Formula, Symmetry, Theory, Length of lattice vector a [Å], c-axis lattice parameter [Å], ρ_calc [g/cm3], Average nearest-neighbour interatomic distance [Å]
HgSiPH, P3m1, r2SCAN+rVV10, 3.489, 7.861, 5.223, 2.070